| formula | case | functional | remark | result |
|---|---|---|---|---|
| α-cristobalite SiO2(101) with 4.9 single silanols per nm² | band of the C-C stretch of CH bonded to two C (mixed with the bend of CH bonded to two C; the highest in wavenumber of 4 such; 2 modes per cell) at the reacting site after the step O-H* + SiPh(OMe)3 → O-SiPh(OMe)2* + MeOH, 1.6 nm² cell | PBEsol | not checked against measurements; the product may have lower forms | IR intensity per cell from the dynamic dipole normal to the surface 3.2 km/mol |
| Si(100)-(2×1), with one NH2 and one H on each dimer, and every NH2 on the same side of the row | band of the Si-N stretch of NH2 bonded to Si (mixed with the motion of the slab's own bonds; one mode per cell) at the reacting site after the step N-H* + MoO2Cl2 → N-MoO2Cl* + HCl, 1.2 nm² cell | rev-vdW-DF2 | not checked against measurements; the product may have lower forms | IR intensity per cell from the dynamic dipole normal to the surface 0.9 km/mol |
| Ge(100)-(2×1) with coadsorbed OH and H (one pair per dimer, all OH along one edge of the dimer row) | band of the bend of OH bonded to Ge and Hf (the lower in wavenumber of 2 such; one mode per cell) at the reacting site after the step O-H* + HfCl4 → O-HfCl3* + HCl, cell area 1.3 nm² | rev-vdW-DF2 | not checked against measurements; the product may have lower forms | IR intensity per cell from the dynamic dipole normal to the surface 1.2 km/mol |
| OH-covered monoclinic HfO₂(1̄11) (2.3 terminal OH nm⁻², 2.3 bridging OH nm⁻²) | band of the antisymmetric Hf-O stretch of O bonded to C and two Hf (mixed with the skeletal bend at Hf bonded to seven O; one mode per cell) at the reacting site after the step O-H* + Hf(OMe)4 → O-Hf(OMe)3* + MeOH, cell area 1.3 nm² | rev-vdW-DF2 | not checked against measurements; the product may have lower forms; less sure, as it couples to atoms that were held | IR intensity per cell from the dynamic dipole normal to the surface 19 km/mol |
| β-Si₃N₄(0001) with 6.0 NH₂/nm² and 6.0 NH/nm² | band of the antisymmetric C-H stretch of CH3 bonded to C (6 modes per cell) at the reacting site after the step N-H* + Hf(NEtMe)4 → N-Hf(NEtMe)3* + HNEtMe, cell area 1.5 nm² | rev-vdW-DF2 | not checked against measurements; the product may have lower forms | IR intensity per cell from the dynamic dipole normal to the surface 30 km/mol |
| H-terminated Si₀.₅Ge₀.₅(100)-(2×1) (one H per dimer atom) | band of the antisymmetric C-H stretch of CH3 bonded to N (the lower in wavenumber of 2 such; 9 modes per cell) at the reacting site after the step Si-H* + Hf(NMe2)4 → Si-Hf(NMe2)3* + HNMe2, cell area 1.2 nm² | r²SCAN+rVV10 | not checked against measurements; this method's intensities are noisy on Si and Ge, and weak ones by twofold or more; one random arrangement of the alloy; the product may have lower forms | IR intensity per cell from the dynamic dipole normal to the surface 120 km/mol |
| AlN(101̄0) fully covered with Al–NH₂ and N–H groups (one adsorbate per top-layer Al or N) | band of the wag of NH2 bonded to Al (one mode per cell) at the reacting site after the step N-H* + HfCl4 → N-HfCl3* + HCl, cell area 0.9 nm² | r²SCAN+rVV10 | not checked against measurements; noisy force constants; the product may have lower forms; less sure, as it couples to atoms that were held | IR intensity per cell from the dynamic dipole normal to the surface 1.1 km/mol |
| otherwise H-covered 4H-SiC(000-1) with bilayer steps | band of the C-H stretch of CH bonded to three Si (one mode per cell) at the reacting site after the step SiH4(g) → SiH3* + H* (at an atom of a step's edge and the lower terrace's nearest (bare Si and bare C); with very narrow terraces), cell area 2.6 nm² | PBEsol | not checked against measurements; the product may have lower forms; rough, from few k-points | in-plane infrared intensity Ix + Iy per cell 5.9 km/mol |
| (0001)-oriented α-Al₂O₃ with a hydroxylated surface (15.3 bridging OH sites/nm²) | band of the bend of OH bonded to two Al (the 2nd highest in wavenumber of 3 such; one mode per cell) at the reacting site before the step O-H* + MoOCl4 → O-MoOCl3* + HCl, cell area 1.4 nm² | r²SCAN+rVV10 | not checked against measurements; less sure, as it couples to atoms that were held | IR intensity per cell from the dynamic dipole normal to the surface 0.0 km/mol |
| clean Si0.75Ge0.25(001)-2×1 | band of the antisymmetric Si-H stretch of SiH3 bonded to Si (one mode per cell) at the reacting site after the step SiH4(g) → SiH3* + H* (at the two atoms of one dimer (bare Si and bare Si)), cell area 2.4 nm² | PBEsol | not checked against measurements; the product may have lower forms; rough, from few k-points | in-plane infrared intensity Ix + Iy per cell 93 km/mol |
| bare (110)-oriented W | band of the in-plane vibration of H bonded to three W (mixed with the up-and-down vibration of H bonded to three W; the higher in wavenumber of 2 such; one mode per cell) at the reacting site before the step Cl* + H* → HCl (earlier: HCl dissociates at a bond to H), cell area 1.1 nm² | r²SCAN+rVV10 | not checked against measurements | IR intensity per cell from the dynamic dipole normal to the surface 0.1 km/mol |